First-principles data

Task: estimate the r2SCAN result for LiCaAg2SnBi in P-4m2, tetragonal.
Answer: calculated density 6.48 g/cm³, energy relative to the most stable decomposition products 168 meV per atom, cohesive energy per atom 2.81 eV/atom and DOS at the Fermi level 0.42 per eV per atom

Task: estimate the r2SCAN result for barium platinum tin phosphide (BaPt4Sn6P6) in R-3, rhombohedral.
Answer: calculated density 8.68 g/cm³, energy relative to the most stable decomposition products -7 meV per atom, cohesive energy per atom 4.43 eV/atom and DOS at the Fermi level 0.00 per eV per atom

Q: What does r2SCAN give for MnFeN2 in P-4m2?
A: The calculated density is 5.34 g/cm³, the energy relative to the most stable decomposition products is 52 meV per atom, the cohesive energy per atom is 4.68 eV/atom and the DOS at the Fermi level is 0.36 per eV per atom.

Q: What does r²SCAN+rVV10 give for Tl4BaTe7 in C2?
A: The calculated density is 7.01 g/cm³, the energy relative to the most stable decomposition products is 105 meV per atom and the cohesive energy per atom is 2.87 eV/atom.

Q: What does r2SCAN give for GeSi11C12 in Pm, monoclinic?
A: The calculated density is 3.48 g/cm³, the energy relative to the most stable decomposition products is 38 meV per atom and the cohesive energy per atom is 6.34 eV/atom.

Q: What does PBEsol give for Ba3Pd2S in Cmmm?
A: The calculated density is 5.93 g/cm³, the energy relative to the most stable decomposition products is 61 meV per atom and the DOS at the Fermi level is 0.22 per eV per atom.

Q: What does r2SCAN give for L12 VRh3?
A: The calculated density is 11.11 g/cm³, the energy relative to the most stable decomposition products is 9 meV per atom, the cohesive energy per atom is 5.66 eV/atom and the DOS at the Fermi level is 0.52 per eV per atom.

Task: estimate the r²SCAN+rVV10 result for cinnabar-type mercury selenide.
Answer: calculated density 8.89 g/cm³, energy relative to the most stable decomposition products -157 meV per atom and cohesive energy per atom 1.98 eV/atom
Experiment gives HgSe (F-43m) a cohesive energy of 344 kJ/mol (heats of formation). Experiment gives HgSe (sphalerite, F-43m) a density of 8.25 g/cm³.

Q: What does r²SCAN+U give for manganese platinum oxide (Mn2PtO6) in Pbcn, orthorhombic?
A: The calculated density is 7.67 g/cm³ and the energy relative to the most stable decomposition products is 22 meV per atom.

Q: What does r2SCAN give for LiPdGa intermetallic in P3m1, trigonal?
A: The calculated density is 7.27 g/cm³, the energy relative to the most stable decomposition products is 50 meV per atom, the cohesive energy per atom is 3.41 eV/atom and the DOS at the Fermi level is 0.35 per eV per atom.

Q: What does r2SCAN give for cobalt nickel zinc silicide (CoNi4Zn2Si8) in R-3m, rhombohedral?
A: The calculated density is 5.49 g/cm³, the energy relative to the most stable decomposition products is 37 meV per atom, the cohesive energy per atom is 4.59 eV/atom and the DOS at the Fermi level is 0.29 per eV per atom.

Task: estimate the r2SCAN result for ZnSnO2F2 in Pmma.
Answer: calculated density 5.92 g/cm³, energy relative to the most stable decomposition products 15 meV per atom and cohesive energy per atom 4.24 eV/atom

Q: What does r2SCAN give for indium gallium arsenide (InGa3As4) in Pmn21, orthorhombic?
A: The calculated density is 5.38 g/cm³, the energy relative to the most stable decomposition products is 19 meV per atom and the cohesive energy per atom is 3.22 eV/atom.

Q: What does r²SCAN+rVV10 give for sulfur dioxide (SO2) in Aea2, orthorhombic?
A: The calculated density is 2.10 g/cm³ and the cohesive energy per atom is 3.97 eV/atom.
When SO2 (phase not stated) is measured, the density is 1.928 g/cm³ (82 K).

Task: estimate the r²SCAN+rVV10 result for Na2SbBr5 in P-1, triclinic.
Answer: calculated density 3.82 g/cm³, energy relative to the most stable decomposition products 31 meV per atom and cohesive energy per atom 2.75 eV/atom

Q: What does r2SCAN give for KBeInSiS4 in C2, monoclinic?
A: The calculated density is 2.69 g/cm³, the energy relative to the most stable decomposition products is 78 meV per atom and the cohesive energy per atom is 3.91 eV/atom.

Q: What does r²SCAN+rVV10 give for zinc cyanamide (ZnCN2) in I-4m2, tetragonal?
A: The calculated density is 3.42 g/cm³, the energy relative to the most stable decomposition products is 5 meV per atom and the cohesive energy per atom is 4.91 eV/atom.

Q: What does r2SCAN give for yttrium rhodium nitride (YRhN2) in R-3m, rhombohedral?
A: The calculated density is 7.94 g/cm³, the energy relative to the most stable decomposition products is 127 meV per atom and the cohesive energy per atom is 5.64 eV/atom.

Task: estimate the r²SCAN+rVV10 result for lithium bismuth telluride (LiBiTe2) in I41/amd, tetragonal.
Answer: calculated density 6.61 g/cm³, energy relative to the most stable decomposition products 47 meV per atom and cohesive energy per atom 2.86 eV/atom

Task: estimate the r2SCAN result for Sc2HfSe4 in Cmmm.
Answer: calculated density 6.16 g/cm³, energy relative to the most stable decomposition products 20 meV per atom, cohesive energy per atom 5.27 eV/atom and DOS at the Fermi level 0.47 per eV per atom

Task: estimate the r²SCAN+U result for Zn3FeB6O13 in Cm.
Answer: calculated density 4.16 g/cm³ and energy relative to the most stable decomposition products 0 meV per atom

Task: estimate the r2SCAN result for Nb2OF4 in Im-3m, cubic.
Answer: calculated density 5.24 g/cm³, energy relative to the most stable decomposition products 258 meV per atom, cohesive energy per atom 5.51 eV/atom and DOS at the Fermi level 0.34 per eV per atom

Task: estimate the r²SCAN+rVV10 result for C29H4 in P-3m1, trigonal.
Answer: calculated density 2.18 g/cm³, energy relative to the most stable decomposition products 14 meV per atom, cohesive energy per atom 7.08 eV/atom and DOS at the Fermi level 0.01 per eV per atom

Task: estimate the r²SCAN+rVV10 result for strontium lanthanum bismuth bromide (Sr7LaBi6Br2) in P4/mmm, tetragonal.
Answer: calculated density 6.03 g/cm³, energy relative to the most stable decomposition products 90 meV per atom, cohesive energy per atom 3.55 eV/atom and DOS at the Fermi level 0.49 per eV per atom